Calculated properties

Within binary-encounter-Bethe (BEB) theory on G0W0 levels//ωB97X-D3(BJ), gaseous SeH(OiPr) (name: hydrido(isopropoxo)selenium) (remark: not checked against measurements) is found to have an electron-impact total ionization cross section (TICS) at 10 eV of 0.194 Å², an electron-impact total ionization cross section (TICS) at 12 eV of 0.767 Å², an electron-impact total ionization cross section (TICS) at 15 eV of 2.28 Å², an electron-impact total ionization cross section (TICS) at 20 eV of 5.63 Å², an electron-impact total ionization cross section (TICS) at 30 eV of 10.4 Å² and an electron-impact total ionization cross section (TICS) at 50 eV of 14.3 Å².
Within r2SCAN ΔSCF, an O atom (neighbours In at 2.03 Å (which has 4 O), In at 2.04 Å (4 O), In at 2.12 Å (6 O); 1.82 Å from the defect) at an O vacancy (charge +2; the missing O was bonded to 3 In and 1 Ga; nearest metals In at 2.3 Å, Ga at 2.4 Å, In at 2.5 Å, In at 3.2 Å and Ga at 3.5 Å) in amorphous indium gallium oxide with an atomic In:Ga ratio of 2:1 (remark: not checked against measurements; a learned potential made the glass; without the cell's charged background, about 0.2 eV higher per unit of positive charge) is found to have a ΔE<sub>B</sub>(O 1s) with respect to the pristine-film O average of 0.65 eV.
The band of the antisymmetric C-H stretch of CH3 bonded to Si (5 modes per cell) at the reacting site after the step SiMe3Cl → SiMe3* + Cl* on bare monoclinic HfO<sub>2</sub> (-111) slab (1.3 nm² cell) was studied in PBEsol (remark: the product may have lower forms), where its mean length of the bonds involved in the stretch equals 1.104 Å.
C on O's site next to F on O's site in HfZrO4 (space group Pc) (polar orthorhombic phase, Hf and Zr in alternate (001) planes, charge -2, spin 1/2, on the O site with 1 Hf and 2 Zr at a mean 2.11 Å and the O site with 2 Hf and 2 Zr at a mean 2.19 Å, about C1 symmetry, nucleus: F with 2 Zr at 2.14 to 2.37 Å and 1 Hf at 2.27 Å, part of the defect, 2.14 Å from the atom with the most spin) was studied in HSE06 (remark: in a test radical the isotropic part was over 25% off the all-electron value), where its principal value of A(¹⁹F) with the smallest magnitude equals -12.6 MHz, its middle-magnitude ¹⁹F HFC tensor principal component equals -13.9 MHz, its largest-magnitude principal value of the ¹⁹F hyperfine tensor equals 16.5 MHz and its core contribution to the ¹⁹F Fermi-contact hyperfine coupling equals -2.77 MHz.
An I atom (bonded to Hf, and to Ta of the surface; one of 4 alike) of intact adsorbed HfI4 on distorted form of the adsorbate-free c-TaN(100) surface (coverage 0.65 per nm²) was studied in r2SCAN+rVV10 (remark: the thin slab distorts; the surface is metastable, as it has a lower form), where its internuclear distance of the iodine-hafnium bond equals 2.88 Å, its adsorbate–surface I–Ta bond length equals 2.93 Å and its Δz above the uppermost heavy atom of the adsorbate-free surface equals 2.2 Å.
polar orthorhombic (Pca21) ZrO<sub>2</sub> with Gd on 12.5% of the cation sites and F on 6.25% of the anion sites (stress-free, one quasi-random Zr28Gd4O60F4 cell, uniform polarization reversal with oxygen crossing the cation planes, through Pbcm) was studied in r2SCAN (remark: the same calculation in r2SCAN+rVV10 missed its lab check; real films switch at far lower fields), where its intrinsic coercive field for forward switching, from the steepest slope of the energy path equals 14.1 MV/cm and its intrinsic coercive field for backward switching, from the steepest slope of the energy path equals 14.1 MV/cm.
Within transition-state theory with Eckart tunneling on ωB97M-V//ωB97X-D3(BJ), the protolytic elimination of CH<sub>4</sub> from Ga(CH<sub>3</sub>)(OH)<sub>2</sub> + H<sub>2</sub>O to form Ga(OH)<sub>3</sub> in the gas phase (remark: this method missed its lab check on rates) is found to have a log10 of the per-collision reaction probability at 100 °C in the high-pressure limit of -14.1, a log10 of the per-collision reaction probability at 200 °C in the high-pressure limit of -12.2, a log10 of the per-collision reaction probability at 300 °C in the high-pressure limit of -10.8 and a log10 of the per-collision reaction probability at 400 °C in the high-pressure limit of -9.8.
A Ni-on-Ta substitution (Ni<sub>Ta</sub>) in rock salt tantalum carbide was studied in PBEsol (remark: not checked against measurements), where its change in defect formation energy at -1.5% volumetric strain under hydrostatic deformation equals -28 meV, its change in defect formation energy at +1.5% volumetric strain under hydrostatic deformation equals 14 meV, its formation energy relative to the unstrained crystal at +2% biaxial strain in the (001) plane equals -71 meV, its change in defect formation energy at -1% strain under uniaxial stress along [100] equals -31 meV and its change in defect formation energy at +1% strain under uniaxial stress along [100] equals -9 meV.
A complex of a substitutional B dopant and a substitutional Si dopant (B<sub>Ge</sub>–Si<sub>Ge</sub>) in germanium-I (at the measured lattice, charge -1, C3v symmetry, local vibrational mode: the 3rd highest of 4, 2-fold degenerate) was studied in HSE06, where its harmonic vibrational frequency (64-site supercell, single k-point) equals 356 cm^-1.
C on Al's site next to La on Al's site in α-Al2O3 (space group R-3c) (charge -2, spin 1/2, about C1 symmetry, nucleus: Al with 3 O at 1.80 to 1.88 Å and 1 C at 2.11 Å, 2.11 Å from the atom with the most spin) was studied in HSE06 (remark: the isotropic part lacks core polarization), where its isotropic ²⁷Al HFCC equals 26.7 MHz and its ²⁷Al dipolar hyperfine coupling b (A<sub>∥</sub> = a<sub>iso</sub> + 2b) equals 3.83 MHz.
the dissociation of adsorbed Si<sub>2</sub>H<sub>6</sub> into adsorbed SiH<sub>3</sub>SiH<sub>2</sub> and adsorbed H on the Si-terminated (111) surface of CoSi<sub>2</sub> precovered with 3.4 ethylcyclopentadienyl (EtCp) per nm² (1.49 nm² cell) was studied in rev-vdW-DF2 (remark: this method missed its lab check on clean surfaces' barriers; the layer has a lower arrangement that the search missed; the barrier may be too high, as the path starts above the reactants' lowest state; a lower path may have been missed), where its forward activation barrier from the adsorbed reactant equals 2.21 eV and its E<sub>TS</sub> relative to the gas-phase reactant equals 1.85 eV.
oxygen interstitial (O_i) in a-In-Ga-Zn-O with In:Ga:Zn = 2:1:3 (at a site where it rests at charge 0 as a peroxide ion, with O bonded to Zn at 2.01 Å, Ga at 2.13 Å, Zn at 2.39 Å, and O bonded to Zn at 1.98 Å, Zn at 2.09 Å, In at 2.50 Å) was studied in HISS (remark: a learned potential made the glass; not checked against measurements, and a related check on crystals missed; one site in one model; includes a lasting rearrangement of the glass), where its (0/2−) CTL below the CBM equals 0.81 eV and its (0/2−) CTL above the VBM equals 2.19 eV.
Interstitial H in BN (space group F-43m) (net spin 1 μB at charge 0 and 0 μB at charge -1, in a metastable form at charge -1) was studied in r2SCAN (remark: such barriers missed their lab check, and real ones can be far lower), where its classical electron-capture energy barrier from the crossing of the configuration-coordinate curves, initial charge 0 equals 0.08 eV and its Marcus barrier for electron capture in charge state 0 equals 0.08 eV.
An O atom (bonded to 3 Ga; 2.37 Å from the defect) at an O vacancy holding two H (charge +2; as one H on metal and a hydroxyl; the missing O was bonded to 1 In, 1 Ga and 2 Zn; nearest metals Zn at 1.9 Å, Zn at 2.0 Å, Ga at 2.2 Å, In at 2.4 Å and Ga at 3.5 Å) in a-In–Ga–Zn–O with cation ratio In:Ga:Zn = 1:4:1 was studied in r2SCAN (remark: not checked against measurements; a learned potential made the glass; the structure isn't a minimum in HSE06; without the cell's charged background, about 0.2 eV higher per unit of positive charge; with the core hole its sign may differ), where its initial-state O 1s core-level binding energy shift relative to the O average in the defect-free film equals 0.33 eV and its O 1s binding energy shift without final-state effects, relative to the same atom in the absence of the defect equals -0.01 eV.
Within HSE06 on r2SCAN geometries, bulk InP (F-43m) in which As substitutes for 6.25% of the P (N_As = 1.2×10²¹ cm⁻³) (periodic array of neutral dopants, at the undoped r2SCAN+rVV10 lattice, no spin-orbit coupling) (remark: this method missed its lab check) is found to have a calculated bandgap shift upon doping, measured between the host-like band edges of -0.032 eV.
An O atom (bonded to 1 In and 3 Zn; 3.60 Å from the defect) at an O vacancy with one H 4.0 Å away (charge -1; as H on metal; the missing O was bonded to 2 In and 2 Zn; the metals nearest to the vacant site are Ga at 1.6 Å, In at 1.6 Å, Zn at 2.1 Å, Ga at 3.2 Å and Zn at 3.4 Å) in a-In–Ga–Zn–O with cation ratio In:Ga:Zn = 3:1:1 was studied in r2SCAN (remark: not checked against measurements; a learned potential made the glass; it may ionize in a larger cell; metals trap two of the electrons, and in HSE06 such forms are almost never as stable as charge +1; without the cell's charged background, about 0.2 eV higher per unit of positive charge; with the core hole its sign may differ), where its initial-state O 1s core-level binding energy shift relative to the O average in the defect-free film equals -0.09 eV and its O 1s binding energy shift without final-state effects, relative to the same atom in the absence of the defect equals -0.10 eV.
Within r2SCAN+rVV10, an N atom (in C6H18HfN3; bonded to 2 C and Hf, and to Pt of the surface) of the adsorbed product of the step Hf(NMe2)4 → Hf(NMe2)3* + NMe2* on bare Pt(111) (coverage 0.94 per nm²) (remark: the program warned about the relaxation's electronic state; the product may have lower forms) is found to have an internuclear distance of the nitrogen-carbon bond of 1.47 Å, an internuclear distance of the nitrogen-hafnium bond of 2.19 Å, an adsorbate–surface N–Pt bond length of 2.15 Å and a Δz above the uppermost heavy atom of the adsorbate-free surface of 2.4 Å.
the tetragonal (P42/nmc) phase of ZrO<sub>2</sub> doped with Al on 12.5% of cation sites, with 3.12% of the O sites vacant for charge compensation (clamped to the polar phase's (111) plane at 0% biaxial strain, in its own lowest orientation, one quasi-random Zr28Al4O62 cell) was studied in PBEsol (remark: the same calculation in r2SCAN+rVV10 missed its lab check; the tetragonal cell is distorted, and is tetragonal only on average), where its orientationally averaged static dielectric constant, clamped cell equals 29.2, its out-of-plane static permittivity at fixed strain, fourfold axis about 55° from the film normal equals 25.5, its smallest principal component of the clamped static dielectric tensor equals 22.8, its intermediate principal component of the static permittivity tensor (clamped) equals 30.4 and its largest principal static relative permittivity ε^S equals 34.5.
Within r2SCAN-D4/SMD//B3LYP-D4 with no outer waters and a literature proton hydration energy, the aqueous equilibrium [Hf(C<sub>2</sub>H<sub>3</sub>O<sub>2</sub>)(OH)(H<sub>2</sub>O)<sub>4</sub>]²⁺ + H<sub>2</sub>O ⇌ [Hf(C<sub>2</sub>H<sub>3</sub>O<sub>2</sub>)(OH)<sub>2</sub>(H<sub>2</sub>O)<sub>4</sub>]⁺ + H⁺ (ligand, in any protonation state: acetate) (remark: the same calculation in ωB97M-V/SMD missed its lab check; the method's mean absolute error on like measurements is 4.0 log units) is found to have a pKa value at 25 °C of 1.2.
cobalt (Co) (space group P6<sub>3</sub>/mmc) (in uniaxial strain normal to (10-10), lateral lattice held) was studied in r2SCAN (remark: not checked against measurements; this functional wrongly puts hcp cobalt above fcc, which may make its peak early; in PBEsol an instability sets in before the peak), where its theoretical strength σ<sub>th</sub> without Poisson contraction (uniaxial strain, first Cauchy stress peak) equals 32.2 GPa and its ε<sub>eng</sub> at peak tensile stress equals 36 %.
Within HSE06-D3(BJ)//r2SCAN+rVV10, the etch step (*N)2(*NH)SiH + HF(g) + H2O(g) → (*N)(*NH)SiHF + *NH + H2O(g) (HF breaking the Si-N back bond (to *N), with H2O as the proton's relay) on β-Si<sub>3</sub>N<sub>4</sub>(0001) with 6.0 × 10¹⁴ Si-H and 6.0 × 10¹⁴ NH cm⁻² (1.50 nm² cell) (remark: not checked against measurements; a better way to the gas may need less) is found to have a desorption energy E<sub>des</sub> of the volatile product of 0.28 eV.
A Cr-on-La substitution (Cr<sub>La</sub>) in hexagonal lanthanum oxide (space group P-3m1) (charge -1, spin 2, about C1 symmetry, nucleus: La with 7 O at 2.34 to 2.77 Å, 4.03 Å from the atom with the most spin) was studied in HSE06, where its N↑ − N↓ in the atom's Voronoi cell equals 0.004 electrons, its d-projected spin magnetization within the atom's PAW sphere equals 0.003 electrons and its f-projected spin magnetization within the atom's PAW sphere equals 0.001 electrons.
A C atom (in C6H16NSi; bonded to 3 H and C; one of 4 alike) of reacted SiH3(NiPr2) (split into C6H16NSi (on O) and H (on Zn)) on hydroxylated (0001) surface of wurtzite ZnO with 5.6 bridging OH groups per nm² (coverage 0.92 per nm²) was studied in r2SCAN ΔSCF on r2SCAN+rVV10 geometries (remark: its lab check passed, but had no case like this; the slab has an unscreened polarization field; the slab's own field lowers the top's lines by roughly 0.2 eV against the substrate's; other products may be lower), where its C 1s core ionization energy (relative to the vacuum level of the surface with no adsorbate, calibrated using one experimental peak) equals 288.44 eV.
a slab model of the orthorhombic Pca21 ZrO<sub>2</sub> (111) surface (free-standing, 10 cation layers) (polar axis c, with 1 × (F⁻ added on the positive face and O replaced by F on the negative face) per 46 Å² cell) was studied in one-shot HSE06 on r2SCAN+rVV10 orbitals and geometries (remark: not checked against measurements; the bare film is only metastable), where its surface charge-pair formation energy E<sub>f</sub> with respect to the clean film (per pair, HF in, H<sub>2</sub>O out, favorable if negative) equals -3.635 eV and its change in ionization potential relative to the bare film (from the bulk VBM, averaged over both surfaces) equals -0.15 eV.
Within r2SCAN, Ta substituting for Si at the (211) twin boundary in C11b MoSi<sub>2</sub> (substituting on the most compressed Si site, one solute atom per 0.85 nm²) (remark: not checked against measurements) is found to have a ΔE<sub>seg</sub> from a substitutional site in bulk MoSi<sub>2</sub> (negative = attractive) of -0.64 eV.
Within HSE06 on r2SCAN+rVV10 geometries, a bilayer of PtSSe (Se-Pt-S from the bottom) on ZrS2 in AbC BaC stacking (sites lettered from the bottom, anions in capitals, strained to a common lattice) (remark: not checked against measurements) is found to have a calculated band-gap energy of 0.9 eV.
Within optB88-vdW on rev-vdW-DF2 geometries, an ordered monolayer of C6H6O (R-OH → RO* + ½ H2, R = phenyl) on clean W(110) (4.04 molecules per nm², 2 per cell) (remark: not checked against measurements; noisy by about 0.05 eV) is found to have a work function of the bare surface of 5.06 eV.
the reaction Hf(NH)F2* → HfF2* + NH* on Hf/N-terminated HfN(100) was studied in harmonic transition-state theory on r2SCAN+rVV10//rev-vdW-DF2 (remark: the same calculation in rev-vdW-DF2 missed its lab check on barriers), where its log10(k<sub>1</sub>/s⁻¹), forward step, T = 200 °C equals -8.9, its log10(k<sub>1</sub>/s⁻¹), forward step, T = 300 °C equals -5.1, its log10(k<sub>1</sub>/s⁻¹), forward step, T = 400 °C equals -2.5 and its log10 of the reverse rate coefficient in s⁻¹ per surface site at 300 °C, for unit coverages of the reacting species equals 7.0.
Within RPBE//rev-vdW-DF2, the reaction Ru(hfac)2(CO)2* → Ru(hfac)2(CO)* + CO* on Ru(0001) precovered with 12.6 Si per nm² (1.59 nm² cell, hfac: hexafluoroacetylacetonate) (remark: an adsorbed state may be short-lived; the layer has a lower arrangement that the search missed; the surface itself rearranges; the search may have missed a lower arrangement of the layer; the reactant is unbound in this method, so this means little) is found to have a forward activation barrier from the adsorbed reactant of 1.29 eV.
an excess oxygen atom in a-Cu<sub>50</sub>Zr<sub>50</sub> (mean over cells, most stable site half filled in equilibrium with ideal triplet O2 gas) was studied in r2SCAN (remark: not checked against measurements; a site's energy may be too low, if the glass itself settled; a most stable site has a host atom moved to another place, and a lower one may have been missed; a learned potential made the glass), where its log10 gas pressure (bar, 25 °C) equals -188.7, its log10 gas pressure (bar, 100 °C) equals -148.9 and its log10 gas pressure (bar, 400 °C) equals -78.6.
Within rev-vdW-DF2//r2SCAN+rVV10, the etch step (*O)2SiF2 + Cl2(g) → (*O)SiClF2 + *OCl (Cl2 breaking the Si-O back bond; once the site has reacted with 1 HF) on non-crystalline SiO<sub>2</sub> with 4.1 F atoms per square nanometre (at a site where one Si atom starts bonded to F at 1.56, F at 1.57, O at 1.60, O at 1.60 Å, 1.45 nm² cell) (remark: r2SCAN+rVV10 missed its lab check on barriers; a lower path may exist; one patch of a glass that a learned potential made; one site of one small amorphous model; the surface is metastable, as it has a lower form) is found to have an intrinsic barrier from the adsorbed state of 3.01 eV, an E<sub>TS</sub> relative to the separated reactants of 2.76 eV, a reverse activation barrier, E<sub>a</sub>,rev of 1.45 eV and an overall energy barrier (largest energy rise from any state to any later state) of 3.01 eV.
ScI<sub>2</sub>_ads + H_ads → ScI_ads + HI_ads on the ScSi(010) surface (axes c < a < b) terminated by both Sc and Si was studied in rev-vdW-DF2 (remark: this method missed its lab check; close to its periodic image, so may depend on the cell's size; a lower minimum lies just before the saddle; no saddle, and the path may rise further; the top lies below the separated reactants or products), where its maximum energy along the proposed reaction path, relative to the separately adsorbed reactants equals 2.46 eV.